First-principles data

Crystal & Space group & Method & net magnetization [μ_B/atom] \\
\hline
Cs$_{2}$MoOBr$_{5}$ & I4mm & HSE06 hybrid DFT & 0.11 \\